gas-phase dissociative ionization e⁻ + SnMe2(CF3) → SnMe2 + CF3⁺ + 2 e⁻ / r2SCAN-D4//ωB97X-D3(BJ) (remark: not checked against measurements) / E$_{th}$ (thermochemical, 0 K) 10.81 eV
dissociative electron attachment to gas-phase PCl producing P⁻ and Cl / ωB97M-V//ωB97X-D3(BJ) (remark: not checked against measurements) / E$_{th}$ (thermochemical, 0 K) 2.65 eV
gas-phase DEA reaction NbOF$_3$ + e⁻ → NbF$_3$⁻ + O / B2GP-PLYP-D3(BJ)//ωB97X-D3(BJ) (remark: not checked against measurements; a ground state's spin is unsure) / E$_{th}$ (thermochemical, 0 K) 6.87 eV
the gas-phase dissociative electron attachment e⁻ + SiH3Ph → SiH2Ph⁻ + H / CCSD(T)//ωB97X-D3(BJ) (remark: not checked against measurements) / E$_{th}$ (thermochemical, 0 K) 2.33 eV
reaction WF$_4$(NH$_2$)(g) + e⁻ → WF$_4$⁺(g) + NH$_2$⁻(g) + e⁻ / PBE0-D3(BJ)//ωB97X-D3(BJ) (remark: not checked against measurements) / E$_{th}$ (thermochemical, 0 K) 11.98 eV
gas-phase dissociative electron attachment e⁻ + InMe2Cl → InMeCl⁻ + CH3 / PBE0-D3(BJ)//ωB97X-D3(BJ) (remark: not checked against measurements) / E$_{th}$ (thermochemical, 0 K) 0.55 eV
electron-induced heterolytic dissociation FeH(CO)$_4$ → FeH(CO)$_3$⁻ + CO⁺ in the gas phase / PBE0-D3(BJ)//ωB97X-D3(BJ) (remark: not checked against measurements; the double hybrid and the other functionals disagree; a ground state's spin is unsure) / E$_{th}$ (thermochemical, 0 K) 13.66 eV
gas-phase electron-impact dissociative ionization CF$_3$CH$_2$CHF$_2$ + e⁻ → CF$_3$⁺ + CHF$_2$CH$_2$ + 2e⁻, parent molecule: 1,1,1,3,3-pentafluoropropane / r2SCAN-D4//ωB97X-D3(BJ) / E$_{th}$ (thermochemical, 0 K) 12.99 eV
the gas-phase dissociative ionization e⁻ + AsH(SiH3) → AsH⁺ + SiH3 + 2 e⁻ / CCSD(T)//ωB97X-D3(BJ) (remark: not checked against measurements) / E$_{th}$ (thermochemical, 0 K) 12.06 eV
reaction AlCl(AsH3)(g) + e⁻ → Al(AsH3)(g) + Cl⁻(g) / PBE0-D3(BJ)//ωB97X-D3(BJ) (remark: not checked against measurements) / E$_{th}$ (thermochemical, 0 K) 1.38 eV
gas-phase dissociative ionization e⁻ + TiPhCl3 → TiCl3 + Ph⁺ + 2 e⁻ / ωB97M-V//ωB97X-D3(BJ) (remark: not checked against measurements) / E$_{th}$ (thermochemical, 0 K) 10.57 eV
the gas-phase dissociative ionization e⁻ + SnCl3(OH) → SnCl2(OH) + Cl⁺ + 2 e⁻ / ωB97M-V//ωB97X-D3(BJ) (remark: not checked against measurements) / E$_{th}$ (thermochemical, 0 K) 16.59 eV